First-principles data

cubic C [Fd-3m], knocked-on carbon atom, bonded to 4 C, 184-atom cell at 0 K, kicked along [-1 0.19 0], 47° from pointing at a bonded neighbour, on a line that passes 0.7 Å from the C atom 3.5 Å ahead; r2SCAN molecular dynamics; farthest excursion of the struck atom (after a recoil of 35.7 eV) 3.14 Å
CH3CCH adsorbed on an aluminum-terminated γ-TiAl(110) slab; optB88-vdW//rev-vdW-DF2 (remark: the same calculation in rev-vdW-DF2 missed its lab check on binding energies); harmonic free energy of adsorption at 10 Pa (200 °C) -1.13 eV; harmonic free energy of adsorption at 10 Pa (300 °C) -0.86 eV; harmonic free energy of adsorption at 10 Pa (400 °C) -0.59 eV